Calculated properties

compound & symmetry & case & theory & remark & result \\
\hline
SnZn$_2$Se$_4$ & I-4 & Sm atom occupying a Zn lattice site (SmZn), site at 0 0 0, multiplicity 2, Wyckoff letter a & r2SCAN+rVV10 with HSE06 band edges & - & number of unpaired non-4f electrons (q = +1) 0.00; number of unpaired non-4f electrons (q = 0) 1; number of unpaired non-4f electrons (q = -1) 0.00 \\
Cs$_2$TeI$_6$ & Fm-3m & Tb atom occupying a Te lattice site (TbTe) & r2SCAN+rVV10 with HSE06 band edges & further charges may be stable & number of unpaired non-4f electrons (q = 0) 1; number of unpaired non-4f electrons (q = -1) 0.00 \\
chalcopyrite ZnSiSb$_2$ & - & Tm atom occupying a Zn lattice site (TmZn) & r2SCAN+rVV10 with HSE06 band edges & - & number of unpaired non-4f electrons (q = +1) 0.00; number of unpaired non-4f electrons (q = 0) 1; number of unpaired non-4f electrons (q = -1) 0.00; number of unpaired non-4f electrons (q = -3) 0.00 \\
gamma-Ca2SiO4 & Pnma & Nd on Ca's site, site 4c at 0.22 0.25 0.49 & r2SCAN with HSE06 band edges & further charges may be stable & number of unpaired non-4f electrons (q = +1) 0.00; number of unpaired non-4f electrons (q = 0) 1 \\
ZnErCsSe$_3$ & Cmcm & Mg atom occupying an Er lattice site (MgEr) & r2SCAN+rVV10 with HSE06 band edges & further charges may be stable & number of unpaired non-4f electrons (q = 0) 1; number of unpaired non-4f electrons (q = -1) 0.00 \\
cuspidine-type Ga$_2$Pr$_4$O$_9$ & - & Zr atom occupying a Pr lattice site (ZrPr), 4e site (0.47, 0.59, 0.19) & r2SCAN with HSE06 band edges & - & number of unpaired non-4f electrons (q = +1) 0.00; number of unpaired non-4f electrons (q = 0) 1 \\
MoErO$_4$F & P2$_1$/c & Zr atom occupying an Er lattice site (ZrEr) & r2SCAN with HSE06 band edges & further charges may be stable & number of unpaired non-4f electrons (q = +1) 0.00; number of unpaired non-4f electrons (q = 0) 1 \\
delafossite AgRhO2 & - & Er replacing Ag & r2SCAN with HSE06 band edges & further charges may be stable & number of unpaired non-4f electrons (q = +2) 0.00; number of unpaired non-4f electrons (q = +1) 1 \\
CdMgSi$_2$As$_4$ & I-4 & Sm atom occupying a Cd lattice site (SmCd) & r2SCAN with HSE06 band edges & - & number of unpaired non-4f electrons (q = +1) 0.00; number of unpaired non-4f electrons (q = 0) 1; number of unpaired non-4f electrons (q = -1) 0.00 \\
ordered AgGa0.5Al0.5Te2 & I-4 & substitutional Tm impurity at the Ag site, 2a position with (x, y, z) = (0, 0, 0) & r2SCAN+rVV10 with HSE06 band edges & further charges may be stable & number of unpaired non-4f electrons (q = +2) 0.00; number of unpaired non-4f electrons (q = +1) 1; number of unpaired non-4f electrons (q = 0) 0.00 \\
double perovskite NbTmBa$_2$O$_6$ & - & Nb antisite on the Tm site (NbTm) & r2SCAN with HSE06 band edges & further charges may be stable & number of unpaired non-4f electrons (q = +2) 0.00; number of unpaired non-4f electrons (q = -1) 3 \\
CsAgHfTe3 (cesium silver hafnium telluride) & P21/m, monoclinic & Ag-site Tb & r2SCAN+rVV10 with HSE06 band edges & further charges may be stable & number of unpaired non-4f electrons (q = +2) 0.00; number of unpaired non-4f electrons (q = +1) 1 \\
HfNa$_2$Si$_2$O$_7$ & P-1 & Dy atom occupying a Na lattice site (DyNa), Wyckoff 2i, at 0.26 0.15 0.51 in direct coordinates & r2SCAN with HSE06 band edges & - & number of unpaired non-4f electrons (q = +2) 0.00; number of unpaired non-4f electrons (q = +1) 1; number of unpaired non-4f electrons (q = 0) 0.00 \\
Cu2MgTiS4 (copper magnesium titanium sulfide) & I-42m, tetragonal & Cu-site Pr & r2SCAN with HSE06 band edges & further charges may be stable & number of unpaired non-4f electrons (q = +2) 0.00; number of unpaired non-4f electrons (q = +1) 1; number of unpaired non-4f electrons (q = 0) 2 \\
AgCuAl2O4 (silver copper aluminum oxide) & P-6m2, hexagonal & Ag-site Er & r2SCAN with HSE06 band edges & further charges may be stable & number of unpaired non-4f electrons (q = +2) 0.00; number of unpaired non-4f electrons (q = +1) 1; number of unpaired non-4f electrons (q = 0) 0.00 \\
ordered Ba0.5Ca0.5CO3 & P21/m, no. 11 & terbium-on-calcium substitution & r2SCAN with HSE06 band edges & - & number of unpaired non-4f electrons (q = +1) 0.00; number of unpaired non-4f electrons (q = -1) 0.00; number of unpaired non-4f electrons (q = -2) 1; number of unpaired non-4f electrons (q = -3) 0.00 \\
monoclinic Dy2O3 & C2/m & Mg on Dy's site, site 4i at 0.47 0 0.19 & r2SCAN with HSE06 band edges & - & number of unpaired non-4f electrons (q = +1) 0.00; number of unpaired non-4f electrons (q = 0) 1; number of unpaired non-4f electrons (q = -1) 0.00 \\
NbAl$_3$Ca$_3$Si$_2$O$_{14}$ & P321 & Pr atom occupying a Ca lattice site (PrCa) & r2SCAN with HSE06 band edges & further charges may be stable & number of unpaired non-4f electrons (q = +1) 0.00; number of unpaired non-4f electrons (q = 0) 1 \\
tetragonal PbTeO3 & - & holmium on the lead site & r2SCAN with HSE06 band edges & - & number of unpaired non-4f electrons (q = +1) 0.00; number of unpaired non-4f electrons (q = 0) 1; number of unpaired non-4f electrons (q = -1) 0.00 \\
Li5ReO6 & C2/m & Tb on Li's site, site 4g at 0 0.32 0 & r2SCAN with HSE06 band edges & further charges may be stable & number of unpaired non-4f electrons (q = +2) 0.00; number of unpaired non-4f electrons (q = +1) 1 \\
ordered Hf$_{0.5}$Ti$_{0.5}$O$_2$ & P2/c & Dy atom occupying a Hf lattice site (DyHf) & r2SCAN with HSE06 band edges & - & number of unpaired non-4f electrons (q = +2) 1; number of unpaired non-4f electrons (q = +1) 0.00; number of unpaired non-4f electrons (q = 0) 1; number of unpaired non-4f electrons (q = -1) 0.00 \\
Ti$_3$GeO$_8$ & C222 & Sm atom occupying a Ti lattice site (SmTi), on the crystallographic 4k site with (x, y, z) = (0.25, 0.25, 0.75) & r2SCAN with HSE06 band edges & - & number of unpaired non-4f electrons (q = 0) 1; number of unpaired non-4f electrons (q = -1) 0.00 \\
double perovskite MoZnSr$_2$O$_6$ & I4/m & Tb atom occupying a Sr lattice site (TbSr) & r2SCAN with HSE06 band edges & further charges may be stable & number of unpaired non-4f electrons (q = +1) 0.00; number of unpaired non-4f electrons (q = 0) 1 \\
ScBiO$_4$ & Cmmm & Gd atom occupying a Bi lattice site (GdBi) & r2SCAN with HSE06 band edges & - & number of unpaired non-4f electrons (q = 0) 0.00; number of unpaired non-4f electrons (q = -1) 1; number of unpaired non-4f electrons (q = -2) 0.00 \\